TASK run on Na₆OTe₂ (P3̄m1), neutral Na vacancy, 27-atom host supercell finished: net spin moment of the cell = 1 μB, largest spin moment on one atom = 0.228 μB
vdW-DF2 run on rock-salt OSr (Fm3̄m), In-for-Sr substitution, substituted fraction x = 1/16 (remark: doubtful) finished: net spin moment of the cell = 0.905 μB, largest spin moment on one atom = 0.245 μB
MGGAC run on Br₆GeTlY (P312), neutral native Tl interstitial, 27-atom host supercell finished: net spin moment of the cell = 0.996 μB, largest spin moment on one atom = 0.145 μB
DD-PBE0 run on O₃SnSr (R3̄c), Ag-for-Sr substitution, doped with 25% silver finished: net spin moment of the cell = 1 μB
DFT (PBEsol) run on LiF2H (R-3m), O substituting for F, 1 in 16 finished: net spin moment of the cell = 1 μB
r2SCAN meta-GGA run on Zn3V2O8 (Cmce), Te substituting for V, 1 in 4 finished: net spin moment of the cell = 1 μB, largest spin moment on one atom = 0.316 μB
DFT (PBEsol) run on O₅V₂ (Fdd2), N-for-O substitution (site 1 of 3), doped with 3.33% nitrogen finished: net spin moment of the cell = 1 μB, largest spin moment on one atom = 0.537 μB
r2SCAN+D3(BJ)-ATM run on ordered Zr₀.₂₅Ti₀.₇₅O₂ (P4̄m2), neutral native Ti interstitial, 48-atom host supercell (remark: doubtful: the moment doesn't fit the electron count, so bands are partly filled on this k-mesh) finished: net spin moment of the cell = 0.694 μB, largest spin moment on one atom = 0.249 μB
PBEsol+U run on As₂HfMnO₈ (I4̄m2), neutral antisite Mn on the As sublattice (site 2 of 2), 36-atom host supercell (remark: not the ground state) finished: net spin moment of the cell = 17 μB, largest spin moment on one atom = 4.680 μB
r2SCAN meta-GGA run on CoIr₂Ni (I4/mmm), Zn-for-Co substitution, doped with 11.1% zinc (remark: doubtful) finished: net spin moment of the cell = 31.22 μB
DFT (PBEsol) run on PrTeCl (P4/nmm), Se substituting for Cl, 12.5% Se (remark: doubtful) finished: net spin moment of the cell = 15.14 μB, largest spin moment on one atom = 2.001 μB
r2SCAN meta-GGA run on zinc-blende MgSe (F-43m), Rh substituting for Mg, 6.25% Rh finished: net spin moment of the cell = 3 μB, largest spin moment on one atom = 1.842 μB
r2SCAN meta-GGA run on SrPb3Ti4O12 (Amm2), In substituting for Pb (site 1 of 3), 1 in 6 finished: net spin moment of the cell = 1 μB, largest spin moment on one atom = 0.244 μB
TM run on SrCaMnO4 (I4mm), neutral Mn-on-Sr antisite, 28-atom cell (remark: doubtful) finished: net spin moment of the cell = 1 μB, largest spin moment on one atom = 4.412 μB
r2SCAN meta-GGA run on ordered Hf₀.₅Zr₀.₅O₂ (I4₁/amd), neutral Zr vacancy, 24-atom host supercell finished: net spin moment of the cell = 4.001 μB, largest spin moment on one atom = 0.436 μB
r2SCAN+rVV10 run on AsCuLi₂S₄ (I4̄2m), Ni-for-Li substitution, substituted fraction x = 1/8 finished: net spin moment of the cell = 1 μB, largest spin moment on one atom = 0.803 μB